Within r²SCAN on HSE06 geometries, a Rh dopant on a Zr site in m-ZrO2 (charge +2, spin 3/2, about C1 symmetry, nucleus: O with 1 Rh at 2.13 Å and 3 Zr at 2.20 to 2.50 Å, 2.13 Å from the atom with the most spin) (remark: a lower, rearranged state exists; in a test radical the isotropic part was over 25% off the all-electron value) is found to have an isotropic ¹⁷O hyperfine coupling a of -4.51 MHz and an axial ¹⁷O hyperfine coupling b (A∥ = a + 2b) of -2.37 MHz.
Within PBEsol on HSE06 geometries, the Ir interstitial in monoclinic HfO2 [P2_1/c] (charge 0, spin 1/2, about C1 symmetry, nucleus: O with 1 Ir at 2.08 Å and 3 Hf at 2.14 to 2.16 Å, 2.08 Å from the atom with the most spin) (remark: this charge is never the stable one) is found to have an isotropic ¹⁷O hyperfine coupling a of -4.54 MHz, an axial ¹⁷O hyperfine coupling b (A∥ = a + 2b) of -2.73 MHz, a quadrupole coupling eQVzz/h of ¹⁷O of -4.26 MHz and a net spin on the atom (in its Voronoi cell) of 0.021 electrons.